First-principles data

According to r2SCAN+rVV10, the system of one H2 molecule and an unsupported graphene layer with a benzene-like C6 unit cut out and each of the 6 rim atoms functionalized with one H (in its physisorption well) has a maximum atomic displacement Δr_max within the membrane of 0.03 Å and a total m_spin of 0.00 μB.